Formula, Space group, Functional, Result
Al2B3P4As, R3m, TASK, hole conductivity effective mass (directional harmonic mean) 0.382 mₑ
Ti6Sn2As, P-62m, DFT-HSE06, formation energy from the elements -0.6 eV per atom